Calculated properties

## FeB-type HfSi (Pnma), (010) top surface, current along [001], single crystal with fully diffuse surfaces
r2SCAN + a Boltzmann size-effect model results
remark: not checked against measurements; its bulk resistivity comes from a calculation that missed its lab check
electrical resistivity at T = 295 K for a square cross-section interconnect line with 5 nm width: 78.9 micro-ohm cm
electrical resistivity at T = 295 K for a square cross-section interconnect line with 10 nm width: 48.8 micro-ohm cm
electrical resistivity at T = 295 K for a square cross-section interconnect line with 20 nm width: 33.3 micro-ohm cm

## B2 PdAl (Pm-3m), averaged over orientations, single crystal with fully diffuse surfaces
r2SCAN + a Boltzmann size-effect model results
remark: not checked against measurements; its bulk resistivity comes from a calculation that missed its lab check
electrical resistivity at T = 295 K for a square cross-section interconnect line with 5 nm width: 24.3 micro-ohm cm
electrical resistivity at T = 295 K for a square cross-section interconnect line with 10 nm width: 16.0 micro-ohm cm
electrical resistivity at T = 295 K for a square cross-section interconnect line with 20 nm width: 11.6 micro-ohm cm
electrical resistivity at T = 295 K for a square cross-section interconnect line with 50 nm width: 8.95 micro-ohm cm